Computed values

r²SCAN+rVV10 gives rhombohedral Bi3 Cs3 Pa1 Se8 (R-3m) a cesium electric field gradient (V_zz) of -11.8 ×10²¹ V/m², an asymmetry parameter η of the Cs EFG tensor of 0.51, an abs(C_Q) for Cs of 0.983 MHz, a highest nuclear quadrupole resonance frequency of cesium of 0.205 MHz, a bismuth electric field gradient (V_zz) of 7.83 ×10²¹ V/m² and an asymmetry parameter η of the Bi EFG tensor of 0.42.
r²SCAN predicts that SrNiAs (P-6m2) has a strontium electric field gradient (V_zz) of -4.06 ×10²¹ V/m², an asymmetry parameter η of the Sr EFG tensor of 0.00, an abs(C_Q) for Sr of 30.0 MHz, a highest nuclear quadrupole resonance frequency of strontium of 4.99 MHz, a nickel electric field gradient (V_zz) of 0.76 ×10²¹ V/m² and an asymmetry parameter η of the Ni EFG tensor of 0.00.
r²SCAN gives BaPdV2O8 (P-3) a barium electric field gradient (V_zz) of -4.01 ×10²¹ V/m², an asymmetry parameter η of the Ba EFG tensor of 0.00, an abs(C_Q) for Ba of 22.9 MHz, a highest nuclear quadrupole resonance frequency of barium of 11.4 MHz, a vanadium electric field gradient (V_zz) of 1.44 ×10²¹ V/m² and an asymmetry parameter η of the V EFG tensor of 0.00.
r²SCAN+U gives rhombohedral Cr1 Mn3 O6 (R-3) a manganese electric field gradient (V_zz) of 1.19 ×10²¹ V/m², an asymmetry parameter η of the Mn EFG tensor of 0.61, an abs(C_Q) for Mn of 9.46 MHz and a highest nuclear quadrupole resonance frequency of manganese of 2.67 MHz.